Sr3Mg5AlSb6 (C2/m), far pair by DFT-PBEsol → minimum Al–Al separation 6.229 Å